Calculated properties

## β-LiAsSe₂, Sn_As
r2SCAN with HSE06 band edges results
zero-phonon transition energy for hole capture by the q = -1 defect: 0.70 eV
reorganisation energy λ for hole capture by a centre of charge -1: 0.18 eV
mean energy of the phonons coupled to hole capture by a centre of charge -1: 17 meV
lower-bound estimate of the Huang–Rhys parameter S for hole trapping in charge state -1: 10.5
classical barrier for nonradiative hole capture in charge state -1: 0.37 eV
emission maximum assuming radiative hole capture by a center of charge -1: 0.52 eV

## (Bi₀.₇₅Tb₀.₂₅)₂S₃ (#62), configurationally random alloy
r2SCAN+rVV10 results
average Bi–S bond length: 2.92 angstrom
average Tb–S bond length: 2.84 angstrom

## MoRu₃ (#187), V_Ru×, 1b site (0, 0, 0.5), under Ru-rich conditions
DFT-r2SCAN results
defect formation energy: 2.67 eV

## Ba₃MoO₆ (1 0 0) surface (#12), top layer 2 O, then BaMo, from the bulk band edges
DFT-r2SCAN results
ionization potential (IP): 5.21 eV

## scheelite-type scandium vanadate (#88), v_Sc, at the defect's most favorable μ limit
r2SCAN with HSE06 band edges results
midgap formation energy: 3.53 eV

## BaAs₂ (0 1 0) surface (#7), top layer a half-occupied layer of Ba, then As, from the bulk band edges
r2SCAN+rVV10 results
electron affinity χ: 2.35 eV

## SbAsTeSe₂ (#160), N_Te
DFT-HSE06 results
(−1/0) charge transition level above the VBM: 0.00 eV
(−1/0) charge transition level below the CBM: 0.48 eV

## gamma-Ca2SiO4 (Pnma), N on O's site, site 4c at 0.41 0.25 0.25
DFT-HSE06 results
zero-phonon line for electron capture in charge state 0: 3.10 eV
reorganization energy for electron capture by the q = 0 defect: 1.23 eV
average phonon energy ⟨ħω⟩ for electron trapping at a defect of charge 0: 73 meV
S (Huang–Rhys, lower bound) for e⁻ capture at q = 0: 16.8
configuration-coordinate crossing-point barrier for electron capture by the 0 charge state: 0.70 eV
luminescence peak if a centre of charge 0 captures an electron radiatively: 1.86 eV

## diamond-cubic silicon (#227), interstitial N diffusion, charge state +1
DFT-r2SCAN results
remark: The lowest form's or the saddle's largest moves, in the smaller cell and then in HSE06, add up to over 0.8 Å, so HSE06's value is less sure
migration energy (E_m) parallel to [0 1 1]: 1.08 eV
upper limit of the migration energy for three-dimensional diffusion: 1.13 eV

## BaPt2S3 (P41212), (100) surface, ending in Pt over S, from the bulk band edges
DFT-HSE06 results
electron affinity χ: 2.85 eV

## chalcopyrite Ga₂AsP (#122), O_P
r2SCAN with HSE06 band edges results
unpaired electron count at charge +1: 0.00
unpaired electron count at charge 0: 1
unpaired electron count at charge -1: 0.00

## Ti₅Ga₄ (0001) surface (#193), top layer Ga (out of Ti₂Ga), then Ti₃Ga₃
DFT-r2SCAN results
E_vac − E_F: 4.38 eV